Calculated properties

| compound | space group | functional | remark | formation energy per atom [eV per atom] | measured |
|---|---|---|---|---|---|
| Li2TiMoO6 | R-3 | LDA | - | -2.7 | - |
| Ti4AlC2Sn | P-6m2 | PBE | doubtful: it includes the strain energy of another functional's geometry | -0.7 | - |
| CuCrTiS$_4$ | Ima2 | PBEsol | - | -1.0 | - |
| Sc$_3$SnGe | Pm-3m | AM05 | - | -0.4 | - |
| tetragonal Cu$_2$HgI$_4$ | - | LDA | - | -0.5 | - |
| Hf3ZrN4 | I4/mmm | PBE | - | -1.7 | - |
| NiAs-type MoN | P63/mmc | optB88-vdW | - | -0.6 | MoN (phase not stated): formation enthalpy -70 kJ/mol |
| Mo$_4$AlSe$_8$ | F-43m | PBE | doubtful: it includes the strain energy of another functional's geometry | -0.6 | - |
| InGa$_2$Al$_2$N$_5$ | R3m | PET-MAD-S 1.6 (machine-learned potential) | - | -0.9 | - |
| Re$_2$Pt$_2$SnSb | R3m | PET-OMat-S (machine-learned potential) | - | 0.6 | - |
| Co$_3$In$_2$Bi$_2$ | C2/m | SevenNet-0 (machine-learned potential) | - | 0.1 | - |
| SiGeO4 | I-4m2 | revTPSS | doubtful: it includes the strain energy of another functional's geometry | -2.1 | - |